Calculated properties

Within PET-OMat-S (machine-learned potential), HfPdSb (space group P$\bar{6}$2m) (remark: without LO-TO splitting) is found to have an ω$_{max}$(Γ) of 197 cm^-1. La3RhS2 (space group I4/mmm) was studied in GGA-PBEsol, where its volume per atom equals 25 A^3/atom. Within r²SCAN, AuAg (space group I4$_1$/amd) (started as Fddd) is found to have an elastic stiffness c13 of 119.5 GPa, an elastic stiffness c33 of 149.2 GPa, an elastic stiffness c44 of 44.69 GPa, a total energy with respect to the I41/amd structure of 0.000 meV atom⁻¹, a Poisson's ratio (Voigt–Reuss–Hill average) of 0.395 and a polycrystalline longitudinal elastic wave velocity v$_l$ of 3.387 km s⁻¹. CaMg5Se6 (space group C2/m) (+1.6% biaxial strain in the (100) plane) was studied in HSE06, where its calculated minimum direct band gap equals 3.129 eV, its harmonic average of the effective mass of holes over crystal directions equals 0.388 m0, its energy difference ΔE with respect to the unstrained lattice equals 4.336 meV atom⁻¹ and its average in-plane stress (tensile positive) equals 2.004 GPa. Within r²SCAN, AgNiS$_2$ (space group P6$_3$/mmc) (+0.75% biaxial strain in the (0001) plane) is found to have a DOS within ~0.2 eV of E$_F$ of 0.670 states/eV per atom, an energy difference ΔE with respect to the unstrained lattice of 0.813 meV atom⁻¹ and an average in-plane stress (tensile positive) of 1.086 GPa. Within SevenNet-l3i5 (machine-learned potential), BaFeCoP$_2$ (space group C2) is found to have a G$_H$ of 44.41 GPa, an E$_{VRH}$ of 114.0 GPa, a largest normal-mode wavenumber at the simulation cell's Brillouin-zone center of 416.8 cm^-1, a total energy with respect to the I$\bar{4}$m2-ordered phase of -10.45 meV atom⁻¹, a Poisson's ratio (Voigt–Reuss–Hill average) of 0.283 and a polycrystalline longitudinal elastic wave velocity v$_l$ of 5.036 km s⁻¹. Y$_2$ScIrAl$_3$Sn$_2$ (space group Amm2) was studied in vdW-DF (remark: doubtful: it includes the strain energy of another functional's geometry), where its formation energy from the elements equals -0.8 eV/atom. CrWN2 (space group Cm) (-1.5% biaxial strain in the (001) plane) was studied in LDA, where its calculated E$_g$ equals 0.0 eV. Within MACE-MPA-0+D3(BJ) (machine-learned potential), BaSr$_2$Sc$_2$O$_6$ (space group I4/mmm) is found to have a volume per atom of 16 A^3/atom. ordered Ba$_{0.5}$Ca$_{1.5}$Pt$_3$Cu (space group R3m) was studied in HSE06, where its volume per atom equals 19 A^3/atom. SbBiTe$_3$ (space group C2/m) was studied in rev-vdW-DF2, where its formation energy from the elements equals -0.2 eV/atom. SrSnS3 (space group Pm-3m) was studied in PBEsol+SOC, where its DOS within ~0.2 eV of E$_F$ equals 0.439 states/eV per atom. S$_2$As$_2$O$_9$ (space group P2$_1$/c) (at 1 GPa) was studied in rVV10 (remark: without LO-TO splitting), where its ω$_{max}$(Γ) equals 1203 cm^-1. Si$_2$GeC$_3$ (space group Cm) (Cm order with 36% unlike pairs) was studied in r²SCAN, where its ρ equals 4.206 g/cm^3, its mean nearest-neighbor separation equals 1.895 Å, its unit-cell parameter a equals 31.18 Å, its length of lattice vector b equals 3.129 Å, its c equals 5.417 Å and its lattice parameter β (conventional cell) equals 100.0 deg. Within HSE06, Ni2PbGa2 (space group P63/mmc) is found to have a DOS within ~0.2 eV of E$_F$ of 0.313 states/eV per atom. Within r²SCAN, FeBi2O6 (space group Pnnm) (at 5 GPa) is found to have a volume per atom of 14 A^3/atom. PbIn2O4 (space group Fd-3m) was studied in r2SCAN+D3(BJ), where its electron effective mass m* equals 1.22 m0. MgPtAu$_6$ (space group I4/mmm) was studied in GGA-PBEsol, where its formation energy from the elements equals -0.2 eV/atom. Within HSE06, Rb$_5$AuO$_2$Se (space group P4/mmm) is found to have a calculated minimum direct band gap of 2.537 eV. BaMgCo5P2 (space group P4/mmm) was studied in MACE-MPA-0 (machine-learned potential), where its formation energy from the elements equals -0.4 eV/atom. MnH12TeO9 (space group R3) (at 3 GPa) was studied in r2SCAN+SOC, where its net magnetization equals 0.2 μ_B/atom. Within PBEsol+SOC, NiCoSi (space group P4/nmm) is found to have a DOS within ~0.2 eV of E$_F$ of 1.055 states/eV per atom, a highest spin magnetic moment among all atomic sites of 0.346 μB and a maximum absolute local orbital moment of 0.025 μB. VCu7 (space group Fm-3m) was studied in HISS, where its calculated E$_g$ equals 0.0 eV. Within GGA-PBEsol, Mn$_4$WIn$_3$ (space group P4/mmm) is found to have a calculated E$_g$ of 0.0 eV.